First-principles data

At the r2SCAN+rVV10 level, LaPdSb [P63/mmc] shows a modulus of the antimony nuclear quadrupole coupling e²Qq/h of 124 MHz and a highest ν_NQR(Sb) of 37.2 MHz. At the r2SCAN level, Sr2ZnRhO6 [I4/m] shows a bulk/shear modulus ratio of 3.78, a longitudinal sound velocity vL of 5.76 km s⁻¹, a shear sound velocity of 2.55 km s⁻¹, an average elastic wave velocity vm of 2.87 km s⁻¹, a Debye temp. of 372 K and a minimum lattice thermal conductivity κ_min of 1.1 W m-1 K-1. At the r2SCAN level, RuZn2Ga [P21/m] shows a zz component of the Ru electric-field-gradient tensor in its principal axis system of 1.04 ×10²¹ V/m², a η of the EFG at Ru of 0.28, a modulus of the ruthenium nuclear quadrupole coupling e²Qq/h of 11.6 MHz, a highest ν_NQR(Ru) of 3.41 MHz, a zz component of the Ga electric-field-gradient tensor in its principal axis system of 6.04 ×10²¹ V/m² and a η of the EFG at Ga of 0.52. According to r2SCAN+rVV10, BaAgS5 [C2/c] has an imaginary dielectric function ε2 (interband only) at 0.5 eV of 12, an imaginary dielectric function ε2 (interband only) at 0.75 eV of 9.6, an imaginary dielectric function ε2 (interband only) at 1 eV of 4.8, an imaginary dielectric function ε2 (interband only) at 1.25 eV of 2.4, an imaginary dielectric function ε2 (interband only) at 1.5 eV of 3.4 and an imaginary dielectric function ε2 (interband only) at 2 eV of 1.5. At the r2SCAN level, Ba4Ti11O26 [P1] shows a r2SCAN gap without SOC of 3.03 eV. At the r2SCAN level, HfCuGe [P63/mmc] shows an average Bader charge of Hf of 1.54 e, an average Bader charge of Cu of -0.52 e and an average Bader charge of Ge of -1.02 e. According to r2SCAN, BaPtZn2 [R3m] has a volume-specific absorption cross-section σ_abs/V of a small sphere in H₂O (400–700 nm) of 29 μm²/μm³ and a volume-specific absorption cross-section σ_abs/V of a small sphere in H₂O (700–1350 nm) of 7.2 μm²/μm³. At the r2SCAN level, Ca4Pt3Ag [R-3m] (remark: metallic, and in good metals electrons carry most of the heat) shows a bulk/shear modulus ratio of 2.30, a longitudinal sound velocity vL of 3.63 km s⁻¹, a shear sound velocity of 1.91 km s⁻¹, an average elastic wave velocity vm of 2.13 km s⁻¹, a Debye temp. of 228 K and a minimum lattice thermal conductivity κ_min of 0.53 W m-1 K-1. According to r2SCAN, YNiIn5 [P4/mmm] has a mean Bader atomic volume of yttrium of 16.7 Å3, a mean Bader atomic volume of nickel of 16.0 Å3 and a mean Bader atomic volume of indium of 24.7 Å3. At the r2SCAN level, ZrTaC [C2/m] shows a plasma frequency of 3.33 eV, a root mean square (RMS) electron velocity on the Fermi surface of 3.32 ×10⁵ m/s, a ρ·λ of 16.6 ×10⁻¹⁶ Ω m², an ωp,min of 2.97 eV, a maximum plasma frequency of 3.66 eV and a ρλ product along the best axis of 13.8 ×10⁻¹⁶ Ω m². At the r2SCAN level, ScNb [P21/m] shows a real part ε1 of the complex permittivity for 633 nm light of 0.12 and an imaginary part of the dielectric function at 633 nm of 32. At the r2SCAN shifted to the HSE06 gap level, Li2AcPuF8 [I-4] shows a photon energy hν at the 1 per micron onset of direct absorption of 4.21 eV, a theoretical energy difference ΔE (absorption onset minus band gap) of 0.50 eV, a photon energy hν at the 10 per micron onset of direct absorption of 6.85 eV, a direct-transition absorption coefficient α(589 nm) of 0.00 per μm and an ideal PCE at 0.5 μm absorber thickness (direct transitions only) of 0.1 %.